Calculated properties

When neutral antisite Sb on the In sublattice (site 1 of 6) in In₆P₂AsSb₃ in Pm (24-atom host supercell, chemical potentials taken from the elemental phases) is calculated with GGA-PBEsol, the energy of formation is 1.29 eV.